Computed values

- the aqueous cleavage of the Si-O bond of Si(OH)3-OGa(OH)2(H2O) (a cluster model of a silicate of Ga) by H3PO4, 3 further explicit waters, etchant at 1 mol/L, associative path: ωB97M-V/SMD//B3LYP-D4 (remark: this method missed its lab check; the change with temperature is unreliable; the metal has fewer neighbors than in many solids, so may react far more easily than its film; the metal may hold too few waters; forms with a further bridge, which can be much lower, were left out) Gibbs energy barrier at 80 °C (largest rise from the reactants or any minimum reached first) 59.3 kJ/mol, log10 of the Eyring rate per bond in s⁻¹ (80 °C, 1 mol/L of etchant) 4.1, Gibbs energy barrier at 160 °C (largest rise from the reactants or any minimum reached first) 71.5 kJ/mol, log10 of the Eyring rate per bond in s⁻¹ (160 °C, 1 mol/L of etchant) 4.3
- the aqueous cleavage of the Si-N bond of Si(CH3)3-NHSiH3 (a cluster model of SiCN) by HF with H3PO4, 3 further explicit waters, etchant at 1 mol/L, its parts already together, direct path with no adduct: ωB97M-V/SMD//B3LYP-D4 (remark: this method missed its lab check; the change with temperature is unreliable; a lower path may exist; ωB97M-V's Si-N barriers are far below those from measured etch rates) Gibbs energy barrier at 80 °C (largest rise from the reactants or any minimum reached first) 44.9 kJ/mol, log10 of the Eyring rate per bond in s⁻¹ (80 °C, 1 mol/L of preassociated etchant) 6.2, Gibbs energy barrier at 160 °C (largest rise from the reactants or any minimum reached first) 60.8 kJ/mol, log10 of the Eyring rate per bond in s⁻¹ (160 °C, 1 mol/L of preassociated etchant) 5.6
- cleavage of the Al–Sb bond by HCl in water for the AlCl₂(H₂O)-SbH₂ cluster model of AlSb, explicit solvation by 3 extra waters, 1 molar etchant in preassociated form, direct channel, not via an adduct: ωB97M-V/SMD//B3LYP-D4 (remark: this method missed its lab check; the change with temperature is unreliable; the metal has fewer neighbors than in many solids, so may react far more easily than its film; the metal may hold too few waters; ωB97M-V's barriers on metals are below measured ones) Gibbs energy barrier at 80 °C (largest rise from the reactants or any minimum reached first) 64.1 kJ/mol, log10 of the Eyring rate per bond in s⁻¹ (80 °C, 1 mol/L of preassociated etchant) 3.4
- NH₂O⁻ attack on a GeH(SiH₃)(OH)-SiH₃ cluster representing SiGe with Ge–Si bond rupture in aqueous medium, 3 additional explicit water molecules, 1 M etchant, direct pathway without adduct formation: ωB97M-V/SMD//B3LYP-D4 (remark: this method missed its lab check; the change with temperature is unreliable; ωB97M-V's barriers for Ge and SiGe are far above those from measured etch rates) Gibbs energy barrier at 80 °C (largest rise from the reactants or any minimum reached first) 91.7 kJ/mol, log10 of the Eyring rate per bond in s⁻¹ (80 °C, 1 mol/L of etchant) -0.7
- reaction of the F⁻ anion with ScCl₂(H₂O)–OSc(OH)₂(H₂O) (model compound for Sc₂O₃) that cleaves the Sc–O linkage in water, with 3 extra explicit water molecules and 1 M etchant, route where the new group first attaches to the metal: ωB97M-V/SMD//B3LYP-D4 (remark: this method missed its lab check; the change with temperature is unreliable; another path, with a much lower barrier, may be taken instead; the metal has fewer neighbors than in many solids, so may react far more easily than its film; the metal may hold too few waters; ωB97M-V's barriers on metals are below measured ones; forms with a further bridge, which can be much lower, were left out) Gibbs energy barrier at 80 °C (largest rise from the reactants or any minimum reached first) 52.0 kJ/mol, log10 of the Eyring rate per bond in s⁻¹ (80 °C, 1 mol/L of etchant) 5.2
- Si–O bond scission in Si(OH)₃-OSi(OH)₂F, a molecular model of SiO₂, via acidic hydrolysis with H₃O⁺ in water, 3 added explicit waters, c(etchant) = 1 mol/L, along the associative path: ωB97M-V/SMD//B3LYP-D4 (remark: this method missed its lab check; the change with temperature is unreliable; a structure keeps a stray imaginary mode; probably too high, as the hydronium must stay beside the bond) Gibbs energy barrier at 80 °C (largest rise from the reactants or any minimum reached first) 101.1 kJ/mol, log10 of the Eyring rate per bond in s⁻¹ (80 °C, 1 mol/L of etchant) -2.1, Gibbs energy barrier at 160 °C (largest rise from the reactants or any minimum reached first) 118.8 kJ/mol, log10 of the Eyring rate per bond in s⁻¹ (160 °C, 1 mol/L of etchant) -1.4
- Ge–Ge bond cleavage in Ge(GeH₃)₂(OH)-GeH₃ (Ge cluster model) by H2O, assisted by NH₃, in aqueous solution, 3 added explicit waters, c(etchant) = 1 mol/L, along the associative path: ωB97M-V/SMD//B3LYP-D4 (remark: this method missed its lab check; the change with temperature is unreliable; ωB97M-V's barriers for Ge and SiGe are far above those from measured etch rates) Gibbs energy barrier at 80 °C (largest rise from the reactants or any minimum reached first) 129.4 kJ/mol, log10 of the Eyring rate per bond in s⁻¹ (80 °C, 1 mol/L of etchant) -6.3
- the aqueous cleavage of the Si-N bond of Si(OH)3-NH2 (a cluster model of silicon nitride) by F⁻, 6 further explicit waters, etchant at 1 mol/L, associative path: ωB97M-V/SMD//B3LYP-D4 (remark: this method missed its lab check; the change with temperature is unreliable; ωB97M-V's Si-N barriers are far below those from measured etch rates) Gibbs energy barrier at 80 °C (largest rise from the reactants or any minimum reached first) 47.3 kJ/mol, log10 of the Eyring rate per bond in s⁻¹ (80 °C, 1 mol/L of etchant) 5.9
- In–O bond cleavage in the indium silicate cluster model In(OH)₂(H₂O)–OSi(OH)₃ by aqueous H₂O₂ with the reagent's O–O bond left intact, with 3 extra explicit water molecules and 1 M etchant, route where the new group first attaches to the metal: ωB97M-V/SMD//B3LYP-D4 (remark: this method missed its lab check; the change with temperature is unreliable; a structure keeps a stray imaginary mode; the metal has fewer neighbors than in many solids, so may react far more easily than its film; the metal may hold too few waters; ωB97M-V's barriers on metals are below measured ones; forms with a further bridge, which can be much lower, were left out) Gibbs energy barrier at 80 °C (largest rise from the reactants or any minimum reached first) 43.8 kJ/mol, log10 of the Eyring rate per bond in s⁻¹ (80 °C, 1 mol/L of etchant) 6.4
- the aqueous cleavage of the Si-C bond of Si(OH)3-CH3 (a cluster model of a low-k organosilicate) by HF2⁻, 6 further explicit waters, etchant at 1 mol/L, associative path: ωB97M-V/SMD//B3LYP-D4 (remark: this method missed its lab check; the change with temperature is unreliable) Gibbs energy barrier at 80 °C (largest rise from the reactants or any minimum reached first) 159.5 kJ/mol, log10 of the Eyring rate per bond in s⁻¹ (80 °C, 1 mol/L of etchant) -10.7
- bond-breaking attack by aqueous HF₂⁻, with NH₄⁺ present, on the Si–O bond of the low-k SiOCH model cluster Si(CH₃)₂(OH)–OSi(OH)₃, reactants plus 3 explicit H2O, preformed etchant complex conc. 1 M, associative mechanism: ωB97M-V/SMD//B3LYP-D4 (remark: this method missed its lab check; the change with temperature is unreliable) Gibbs energy barrier at 80 °C (largest rise from the reactants or any minimum reached first) 81.5 kJ/mol, log10 of the Eyring rate per bond in s⁻¹ (80 °C, 1 mol/L of preassociated etchant) 0.8
- aqueous oxidation of the Si-B bond of SiH2(OH)-BH3⁻ (a cluster model of boron-doped silicon) by H2O2 with F⁻, concerted oxidation pathway, 3 extra explicit waters, 1 mol L⁻¹ pre-associated etchant: ωB97M-V/SMD//B3LYP-D4 (remark: this method missed its lab check; the change with temperature is unreliable; continuum solvation is poor at so high a charge) Gibbs energy barrier at 80 °C (largest rise from the reactants or any minimum reached first) 142.2 kJ/mol, log10 of the Eyring rate per bond in s⁻¹ (80 °C, 1 mol/L of preassociated etchant) -8.2
- reaction of the F⁻ anion with Si(OH)F₂–GeH₃ (model compound for SiGe) that cleaves the Si–Ge linkage in water, 3 added explicit waters, c(etchant) = 1 mol/L, along the associative path: ωB97M-V/SMD//B3LYP-D4 (remark: this method missed its lab check; the change with temperature is unreliable; ωB97M-V's barriers for Ge and SiGe are far above those from measured etch rates) Gibbs energy barrier at 80 °C (largest rise from the reactants or any minimum reached first) 50.6 kJ/mol, log10 of the Eyring rate per bond in s⁻¹ (80 °C, 1 mol/L of etchant) 5.4
- the aqueous cleavage of the Si-Ge bond of SiH2(GeH3)-GeH3 (a cluster model of SiGe) by water, 2 further explicit waters, in pure water, direct path with no adduct: ωB97M-V/SMD//B3LYP-D4 (remark: this method missed its lab check; the change with temperature is unreliable; rough, as its top isn't a saddle; ωB97M-V's barriers for Ge and SiGe are far above those from measured etch rates) Gibbs energy barrier at 80 °C (largest rise from the reactants or any minimum reached first) 135.0 kJ/mol, log10 of the Eyring rate per bond in s⁻¹ (80 °C, in pure water) -7.1, Gibbs energy barrier at 160 °C (largest rise from the reactants or any minimum reached first) 147.4 kJ/mol, log10 of the Eyring rate per bond in s⁻¹ (160 °C, in pure water) -4.8
- water attack on the SiN_x model cluster SiF₃-NHSi(NH₂)₃ in the aqueous phase with rupture of the Si–N bond, associative pathway in pure water, 3 extra explicit H2O: ωB97M-V/SMD//B3LYP-D4 (remark: this method missed its lab check; the change with temperature is unreliable; ωB97M-V's Si-N barriers are far below those from measured etch rates) Gibbs energy barrier at 80 °C (largest rise from the reactants or any minimum reached first) 58.1 kJ/mol, log10 of the Eyring rate per bond in s⁻¹ (80 °C, in pure water) 4.3, Gibbs energy barrier at 160 °C (largest rise from the reactants or any minimum reached first) 60.9 kJ/mol, log10 of the Eyring rate per bond in s⁻¹ (160 °C, in pure water) 5.6
- Br₂-induced oxidation in water of the In–Sb linkage in an In(OH)₂(H₂O)–SbH₂ cluster representing InSb, 3 more waters included explicitly, 1 mol dm⁻³ etchant, oxidation proceeds stepwise: ωB97M-V/SMD//B3LYP-D4 (remark: this method missed its lab check; the change with temperature is unreliable; the metal has fewer neighbors than in many solids, so may react far more easily than its film; the metal may hold too few waters; ωB97M-V's barriers on metals are below measured ones) Gibbs energy barrier at 80 °C (largest rise from the reactants or any minimum reached first) 29.9 kJ/mol, log10 of the Eyring rate per bond in s⁻¹ (80 °C, 1 mol/L of etchant) 8.5
- aqueous scission of the silicon–oxygen bond in Si(OSiH₃)₃-OSiH₃ (a molecular model for SiO₂) by H₃PO₄ in the presence of H₃O⁺, reactants plus 3 explicit H2O, preformed etchant complex conc. 1 M, associative mechanism: ωB97M-V/SMD//B3LYP-D4 (remark: this method missed its lab check; the change with temperature is unreliable) Gibbs energy barrier at 80 °C (largest rise from the reactants or any minimum reached first) 94.0 kJ/mol, log10 of the Eyring rate per bond in s⁻¹ (80 °C, 1 mol/L of preassociated etchant) -1.0, Gibbs energy barrier at 160 °C (largest rise from the reactants or any minimum reached first) 112.5 kJ/mol, log10 of the Eyring rate per bond in s⁻¹ (160 °C, 1 mol/L of preassociated etchant) -0.6
- cleavage of the W–O bond by HF in water for the WO₂(OH)-OWO₂OH cluster model of WO₃, with 6 extra explicit water molecules and 1 M etchant, route where the new group first attaches to the metal: ωB97M-V/SMD//B3LYP-D4 (remark: this method missed its lab check; the change with temperature is unreliable; the metal has fewer neighbors than in many solids, so may react far more easily than its film; the metal may hold too few waters; ωB97M-V's barriers on metals are below measured ones; forms with a further bridge, which can be much lower, were left out) Gibbs energy barrier at 80 °C (largest rise from the reactants or any minimum reached first) 63.7 kJ/mol, log10 of the Eyring rate per bond in s⁻¹ (80 °C, 1 mol/L of etchant) 3.4
- OH⁻-induced Si–Si cleavage of SiH₂(SiH₃)-SiH₃ in water (cluster model for Si), 4 added explicit waters, c(etchant) = 1 mol/L, along the associative path: ωB97M-V/SMD//B3LYP-D4 (remark: this method missed its lab check; the change with temperature is unreliable) Gibbs energy barrier at 80 °C (largest rise from the reactants or any minimum reached first) 57.6 kJ/mol, log10 of the Eyring rate per bond in s⁻¹ (80 °C, 1 mol/L of etchant) 4.3
- aqueous-phase Ga–O bond scission in the Ga₂O₃ cluster model Ga(OH)₂(H₂O)-OGa(OH)₂(H₂O) by HO₂⁻ without O–O cleavage in the anion, with 3 extra explicit water molecules and 1 M etchant, route where the new group first attaches to the metal: ωB97M-V/SMD//B3LYP-D4 (remark: this method missed its lab check; the change with temperature is unreliable; the metal has fewer neighbors than in many solids, so may react far more easily than its film; the metal may hold too few waters; ωB97M-V's barriers on metals are below measured ones; forms with a further bridge, which can be much lower, were left out) Gibbs energy barrier at 80 °C (largest rise from the reactants or any minimum reached first) 35.4 kJ/mol, log10 of the Eyring rate per bond in s⁻¹ (80 °C, 1 mol/L of etchant) 7.6
- the aqueous cleavage of the Si-C bond of Si(OH)3-CH2F (a cluster model of a low-k film, as made or after a plasma) by OH⁻, 3 further explicit waters, etchant at 1 mol/L, associative path: ωB97M-V/SMD//B3LYP-D4 (remark: this method missed its lab check; the change with temperature is unreliable) Gibbs energy barrier at 80 °C (largest rise from the reactants or any minimum reached first) 100.6 kJ/mol, log10 of the Eyring rate per bond in s⁻¹ (80 °C, 1 mol/L of etchant) -2.0
- HF₂⁻-induced Si–Si cleavage of Si(SiH₃)F₂-SiH₃ in water (cluster model for Si), with 1 more explicit water and 1 M etchant, adduct-forming associative path: ωB97M-V/SMD//B3LYP-D4 (remark: this method missed its lab check; the change with temperature is unreliable; with so few waters the barrier may be far off) Gibbs energy barrier at 80 °C (largest rise from the reactants or any minimum reached first) 58.8 kJ/mol, log10 of the Eyring rate per bond in s⁻¹ (80 °C, 1 mol/L of etchant) 4.2
- the aqueous cleavage of the Si-N bond of Si(NHSiH3)(NH2)2-NH2 (a cluster model of silicon nitride) by HF, 3 further explicit waters, etchant at 1 mol/L, associative path: ωB97M-V/SMD//B3LYP-D4 (remark: this method missed its lab check; the change with temperature is unreliable; ωB97M-V's Si-N barriers are far below those from measured etch rates) Gibbs energy barrier at 80 °C (largest rise from the reactants or any minimum reached first, even off the path) 18.6 kJ/mol, log10 of the Eyring rate per bond in s⁻¹ (80 °C, 1 mol/L of etchant) 10.1